Simulation summary

Calculations on IrCoSb<sub>2</sub>Te<sub>2</sub> in P2<sub>1</sub> with r2SCAN yield an atomic volume of 21 Å³/atom.
With PBEsol, we obtain for MgCsRbCl<sub>4</sub> in I4mm an ε<sub>s</sub> of 8.
Calculations on CaNi4O8 in R-3m with optB86b-vdW+U yield a maximum site-projected spin moment of 1.781 Bohr magnetons.
With PET-OMAD-S (machine-learned potential), we obtain for PtSrSi<sub>3</sub> in I4mm an atomic volume of 18 Å³/atom.
Calculations on Ru<sub>2</sub>YB<sub>2</sub> in I4/mmm with PBEsol yield a C<sub>33</sub> of 178.3 GPa, a C<sub>44</sub> of 27.29 GPa, a polycrystalline Poisson's ratio ν (Hill average) of 0.225, a longitudinal sound speed in the polycrystalline material of 4.465 km/s, an aggregate shear-wave velocity V<sub>S</sub> of 2.661 km/s and a Θ<sub>D</sub> (elastic) of 361.4 K.
With r2SCAN+rVV10, we obtain for Ga4SiGe3Te4 in Cm an average distance d<sub>avg</sub> from Ge to the 4 nearest atoms of 2.452 Å and an average distance d<sub>avg</sub> from Si to the 4 nearest atoms of 2.422 Å.
With PET-OMat-S (machine-learned potential), we obtain for Ni2Co3Pd in P-6m2 (-1% biaxial strain in the (11-20) plane) an atomic volume of 12 Å³/atom.
Calculations on Ca<sub>2</sub>GeSiN<sub>4</sub> in I-4 with HSE06+BSE yield a 589 nm refractive index with excitonic contributions included of 2.351.